First-principles data

amorphous InGaZnO4 (cooled at 3 K/ps), Zn atom (neighbours O at 1.93, 1.99 and 2.00 Å; H at 1.66 Å; nearest metal Zn at 2.58 Å; 1.66 Å from the defect) at an O vacancy holding one H (charge -1; as H on metal; the missing O was bonded to 1 In, 1 Ga and 1 Zn; nearest metals In at 1.7 Å, Ga at 1.8 Å, Zn at 2.1 Å, Zn at 2.8 Å and Ga at 3.1 Å)
functional: LAK ΔSCF on r2SCAN geometries
remark: not checked against measurements; a learned potential made the glass; metals trap two of the electrons, and in HSE06 such forms are almost never as stable as charge +1; without the cell's charged background, about 0.2 eV higher per unit of positive charge
EB(Zn 2p) − ⟨EB(Zn 2p, defect-free film)⟩: -0.01 eV